[r²SCAN] La2SnS5 (Pbam), (221) surface, ending in LaS over S: outward shift δz of outer S atoms with respect to mid-slab = -0.17 Å, outward shift δz of outer La atoms with respect to mid-slab = -0.24 Å
[r²SCAN] YScZnGa(111) (#216), terminated by a half layer of Zn over Sc: work function φ = 3.65 eV
[r²SCAN] Ca6MgAl(101) (#139), terminated by Ca over Al: work function φ = 2.83 eV
[r²SCAN+rVV10 with HSE06 band edges] MgHg3S4 (#215), Mn replacing Mg (Mn_Mg) (remark: Its formation energy is below zero at every Fermi level, so either the crystal takes up this defect in bulk, or a competing phase that would limit it isn't listed): charge-state transition level (+2/+1) referenced to the VBM = 0.09 eV, charge-state transition level (+2/+1) under the CBM = 1.28 eV, charge-state transition level (+1/0) referenced to the VBM = 0.28 eV, charge-state transition level (+1/0) under the CBM = 1.08 eV
[r²SCAN] Mn0.75In0.25Pd3 (#139), statistically disordered mixed crystal: ΔH_mix = 6.5 meV/atom, regular-solution interaction parameter = 0.139 eV per shared site, theoretical density = 10.66 g cm⁻³, relative volume deviation from Vegard's law = 0.1 %
[HSE] H-type La2Si2O7 (P-1), Cl on O's site, site 2i at 0.06 0.98 0.15: charge-state transition level (+1/-1) referenced to the VBM = 4.79 eV, charge-state transition level (+1/-1) under the CBM = 2.09 eV
[r²SCAN+rVV10] TeS2 (R-3m): monolayer ionization potential = 6.21 eV, 1L electron affinity = 5.45 eV, vertical distance between the top and bottom atoms of a layer = 3.09 Å, strain ε of the layer when freed from the bulk = -0.2 %, bulk interlayer spacing = 6.00 Å, closest atomic contact between neighboring layers = 3.64 Å
[r²SCAN+rVV10 with HSE06 band edges] Tl2HfSe3 (P21/m), Nb on Hf's site, in the growth that favours it most: formation energy ΔEf with the Fermi level at the center of the bandgap = 0.65 eV
[r²SCAN] YMg2Ni9(10-11) (#166), terminated by a half layer of Y over Ni: directionally averaged tensile surface stress = 1.5 N/m
[r²SCAN with HSE06 band edges] barium tungsten oxide-II, Nb replacing W (Nb_W), 4e site (0.01, 0.16, 0.42): zero-phonon line for electron capture in charge state 0 = 3.81 eV, relaxation energy E_rel (electron capture, initial charge 0) = 1.47 eV, average vibrational quantum for electron capture by a centre of charge 0 = 58 meV, lower-bound Huang-Rhys factor for capture of an electron by the defect with charge 0 = 25.2, classical barrier for nonradiative electron capture in the 0 charge state = 0.93 eV, emission peak energy for radiative electron capture in charge state 0 = 2.34 eV
[HSE] magnesium monoxide, migration of the N interstitial, q = -1: E_mig for 3D diffusion = 1.42 eV
[r²SCAN] Cs2PtH6 (Fm-3m), (331) surface, ending in 2 H over Cs, from the bulk band edges: EA = 1.31 eV
[r²SCAN+rVV10] C9H7BrCuN3O2(111) (#2), terminated by CNH2Br over CuC4N2H, from the bulk band edges: EA = 3.43 eV
[r²SCAN with HSE06 band edges] DyMoO4Cl (C2/m), F on O's site, site 8j at 0.2 0.31 0.15, in the growth that favours it most: formation energy ΔEf with the Fermi level at the center of the bandgap = 0.80 eV
[r²SCAN+rVV10 with HSE06 band edges] Ba4SeS3 (#65), N replacing S (N_S), 2d site at (0, 0, 0.5): no-phonon line energy for hole trapping by the defect in charge state -1 = 1.90 eV, relaxation energy E_rel (hole capture, initial charge -1) = 0.60 eV, mean phonon energy ħω for hole capture at q = -1 = 18 meV, lower bound on the electron–phonon coupling strength (Huang–Rhys S) for hole capture at defect charge -1 = 33.5, classical hole capture barrier (q = -1) = 0.71 eV, PL peak position for radiative hole capture by the -1 charge state = 1.30 eV
[r²SCAN+U] Sr3NiPtO6(10-11) (#167), terminated by Sr over O, from the bulk band edges: EA = 1.01 eV